Simulation summary

Task: estimate the collision-limit rate theory on PW6B95-D3(BJ)//ωB97X-D3(BJ) result for the gas-phase protolysis Co(acac)2 + HN(CH3)2 → Co(N(CH3)2)(acac) + Hacac (Hacac: acetylacetone (enol), acac: acetylacetonate) (remark: the same calculation in ωB97M-V missed its lab check on rates; no saddle was found, and the real rate may be far lower).
Answer: log10 of an upper limit on the rate constant (cm³ molecule⁻¹ s⁻¹) at 100 °C in the high-pressure limit -29.0, log10 of an upper limit on the rate constant (cm³ molecule⁻¹ s⁻¹) at 200 °C in the high-pressure limit -24.5, log10 of an upper limit on the rate constant (cm³ molecule⁻¹ s⁻¹) at 300 °C in the high-pressure limit -21.6 and log10 of an upper limit on the rate constant (cm³ molecule⁻¹ s⁻¹) at 400 °C in the high-pressure limit -19.5

Task: estimate the r2SCAN result for an O atom (bonded to 2 In and 2 Zn; 2.91 Å from the defect) at an O vacancy (charge +2; the missing O was bonded to 3 In and 1 Zn; nearest metals In at 2.0 Å, Zn at 2.4 Å, In at 2.5 Å, In at 2.6 Å and Zn at 3.2 Å) in In-Zn-O in the amorphous phase (In:Zn at. ratio 2:1) (remark: such values missed their lab check; a learned potential made the glass; the sign means little, as η is near 1).
Answer: C_Q(¹⁷O) 1.94 MHz and EFG asymmetry parameter η 0.94

Q: What does LDA give for h-BN-like GaN with 8.33% Fe substitution on the cation sublattice, layers constrained to be planar (stress-free, one quasi-random Ga44Fe4N48 cell) (remark: not checked against measurements)?
A: The relative energy (wurtzite phase = 0) is 439.5 meV per formula unit.

Task: estimate the PBEsol on r2SCAN+rVV10 geometries result for a freestanding Hf0.5Zr0.5O2 membrane with (111) faces and 10 cation layers, derived from the polar oIII polymorph (Pca2_1) (polar axis c, Hf and Zr in alternate planes, with 4 H2O taken up on each face and 1 × (H⁺ taken off on the positive face and H⁺ added on the negative face) per 45 Å² cell) (remark: not checked against measurements; some molecules are loosely bound and turn easily; sensitive to the arrangement of H).
Answer: electron potential energy in vacuum outside the positive polar surface minus that outside the negative one 0.77 eV

Task: estimate the HSEsol result for Zn on In's site next to interstitial H in bixbyite In2O3 [Ia-3] (in its lowest form at each charge) (remark: not checked against measurements).
Answer: minimum principal component of the elastic dipole tensor for q = 0 (positive = expansive) -4.6 eV, intermediate principal elastic dipole component, charge 0 (sign convention: positive = expansive) -2.4 eV and P1 in the 0 charge state (elastic dipole principal values ordered P1 ≥ P2 ≥ P3, positive for dilatation of the crystal) 1.1 eV

Q: What does optB86b-vdW on r2SCAN geometries give for La(Nb) in diniobium nitride [P-31m] (rich limits set by the pure elements or spontaneous vacancies, ignoring other compounds) (remark: not checked against measurements)?
A: The La impurity formation energy in the Nb-rich limit, referenced to bulk La is 2.59 eV and the La impurity formation energy in the N-rich limit, referenced to bulk La is 1.01 eV.

Task: estimate the r2SCAN result for polar orthorhombic (Pca21) Hf0.5Zr0.5O2 with Ba on 3.12% of the cation sites and compensating vacancies on 1.56% of the O sites (clamped to the polar phase's (001) plane at +2% biaxial strain, in its own lowest orientation, one quasi-random Zr16Hf15BaO63 cell) (remark: not checked against measurements).
Answer: energy above the polar Pca2_1 film -15.5 meV per formula unit

Q: What does G0W0@r2SCAN + r2SCAN+rVV10 relaxation energies give for Au(i) in arsenic triselenide [C2/m] (remark: a lower state may be missing; spin-orbit coupling matters here, and is left out; less sure for a partly filled d or f shell; not converged with the cell's size; not checked against measurements)?
A: The (+1/−1) level relative to the valence band maximum is 0.63 eV.

Q: What does HSE06 on r2SCAN geometries give for an O atom (bonded to 2 Ga and 1 Zn; 2.72 Å from the defect) at interstitial H (charge -1; as a hydroxyl; nearest metals Ga at 2.4 Å, Zn at 2.5 Å, Zn at 2.6 Å, Zn at 2.6 Å and Ga at 2.7 Å) in amorphous Ga-Zn oxide (Ga:Zn = 2:1) (remark: such values missed their lab check; a learned potential made the glass; metals trap two of the electrons; includes a lasting rearrangement of the glass)?
A: The C_Q(¹⁷O) is 3.93 MHz.

Q: What does RPBE at r2SCAN's lattice give for P on Te's site next to a vacancy of Te in ZnTe [F-43m] (charge +1, Cs symmetry, local vibrational mode: the 2nd highest of 4)?
A: The harmonic frequency calculated in the 64-atom host supercell with one k-point is 355 cm^-1.

Task: estimate the ωB97M-V//r2SCAN+rVV10 result for the reaction Ga(C2H5)3(g) + H* → Ga(C2H5)2* + C2H6(g) (exchange with a surface group; the molecule's C atom bonds to the surface group's H atom, and the rest of the molecule stays on the surface) at a surface N adatom on AlN(0001)-(2×2):H with N adatoms (1.00 nm² cell) (remark: not checked against measurements; a higher saddle may lie on the way; a lower path may exist; the saddle covers only a later part of the step; the saddle covers only part of the step).
Answer: Eb,rev referenced to the adsorbed products 0.91 eV

Q: What does PBEsol give for layered hexagonal (held flat) AlN with Mg on 4.17% of the cation sites and Ge on 4.17% of the cation sites (stress-free, one quasi-random Al44Mg2Ge2N48 cell) (remark: not checked against measurements)?
A: The cell parameter a is 3.311 angstrom and the c-axis lattice constant is 4.166 angstrom.

Task: estimate the rev-vdW-DF2 on r2SCAN+rVV10 geometries result for the reaction Ga-O + NH3 → Ga-NH2 + H-O of one molecule with one Ga-O bond in amorphous-phase InGaZnO4 (at one 1.84 Å bond picked as typical, with the attacked Ga bonded to 4 O, and the leaving O to 2 Ga and 1 Zn at angles of 118° and 122° to the bond) (remark: not checked against measurements; a learned potential made the glass; other bonds change too; the search is unsure in glasses with a metal).
Answer: energy of the pre-reaction complex relative to the gas-phase molecule and the bare glass 0.57 eV

Q: What does DD-PBE0 on HSE06 geometries give for Mg(Hf)–Cu(i) in monoclinic hafnium oxide [P2_1/c] (charge 0, spin 1/2, about C1 symmetry)?
A: The total copper spin population is 0.65 electrons, the total hafnium spin population is 0.00 electrons, the total magnesium spin population is 0.00 electrons and the total oxygen spin population is 0.36 electrons.

Q: What does TASK on r2SCAN+rVV10 geometries give for 2H-MoTe2:Se (P63/mmc, 6.25% Te-site substitution, [Se] = 1.6×10²¹ cm⁻³) (bulk layered crystal, periodic array of neutral dopants, at the undoped r2SCAN+rVV10 lattice, no spin-orbit coupling) (remark: not checked against measurements)?
A: The number of mobile carriers per dopant in the bands of the host is 0.00.

Task: estimate the rev-vdW-DF2 result for the band of the C-C stretch of CH3 bonded to C (mixed with the N-C stretch of CH2 bonded to C and N; the lower in wavenumber of 2 such; 2 modes per cell) at the reacting site after the step N-H* + Hf(NEtMe)4 → N-Hf(NEtMe)3* + HNEtMe on NH2/H-terminated Si(100)-(2×1) (one of each per dimer, all NH2 on the same side of the dimer row) (1.2 nm² cell) (remark: the product may have lower forms).
Answer: ⟨d⟩ of the stretching bonds 1.535 angstrom